Co [Fm-3m], free-standing 0.61 nm diameter [110] nanowire, 7 atoms per repeat; PBEsol (remark: a lower magnetic state may have been missed); density of states at the Fermi level 1.93 states/(eV atom)
reaction Mo(CH2CHCH2)Cp(CO)2* + O* → Mo(CH2CHCH)Cp(CO)2* + OH* on Mo(110); harmonic transition-state theory on RPBE//rev-vdW-DF2; log10 of the forward rate constant in s⁻¹ (200 °C, per site at unit coverages) -4.9; log10 of the forward rate constant in s⁻¹ (300 °C, per site at unit coverages) -1.7; log10 of the forward rate constant in s⁻¹ (400 °C, per site at unit coverages) 0.5; log10 of the backward rate constant in s⁻¹ (300 °C, per site at unit coverages) -2.5
reaction Ni(acac)* + O* → Ni(CH3C(O)CHC(CH2)O)* + OH* on Ni(111), acac: acetylacetonate; r²SCAN+rVV10//rev-vdW-DF2 (remark: this method puts whole depositions too far uphill); reaction energy (each species adsorbed separately) -0.37 eV
amorphous In-Ga-Zn oxide (In:Ga:Zn = 1:1:4), Zn atom (bonded to 5 O; to 4 O without the defect; 2.70 Å from the defect) at interstitial H (charge -1; as a hydroxyl; nearest metals In at 2.5 Å, Zn at 2.7 Å, Zn at 2.7 Å, Zn at 2.7 Å and Zn at 2.7 Å); r²SCAN (remark: not checked against measurements; a learned potential made the glass; metals trap two of the electrons, and in HSE06 such forms are almost never as stable as charge +1; includes a lasting rearrangement of the glass; without the cell's charged background, about 0.2 eV higher per unit of positive charge; with the core hole its sign may differ); initial-state Zn 1s binding-energy shift (relative to its element's mean in the defect-free film) -0.48 eV; initial-state Zn 1s binding-energy shift (relative to the same atom without the defect) -0.40 eV
NiCl adsorbed on Al/Ni-terminated NiAl(110) precovered with 7.5 Al(CH3) per nm², 0.94 nm² cell; r²SCAN+rVV10//rev-vdW-DF2 (remark: the same calculation in rev-vdW-DF2 missed its lab check on clean surfaces; the layer rearranges into a higher form than its reference, and a lower one may exist; an adsorbed state may be short-lived); formation energy (against Ni(s), HCl(g) and H2(g)) -0.30 eV; change in adsorption energy from the clean surface (positive if weaker) 0.09 eV
gas-phase dissociative electron attachment e⁻ + Ni(OMe)2 → Ni(OMe)⁻ + OCH3; PBE0-D3(BJ)//ωB97X-D3(BJ) (remark: not checked against measurements; a ground state's spin is unsure); thermochemical threshold energy at 0 K 2.46 eV
monoclinic (P21/c) ZrO2 with Ge on 6.25% of the cation sites, clamped to the polar phase's (001) plane at -2% biaxial strain, in its own lowest orientation, one quasi-random Zr30Ge2O64 cell; r²SCAN+rVV10 (remark: not checked against measurements); shortest edge of the pseudocubic cell 4.941 Å; middle edge of the pseudocubic cell 5.190 Å; longest edge of the pseudocubic cell 5.364 Å
Σ43 (761)[-111] symmetric tilt grain boundary in fcc Ir; r²SCAN (remark: may depend on the cell's size); radius of the largest interstitial hole, to the nearest nucleus 2.13 Å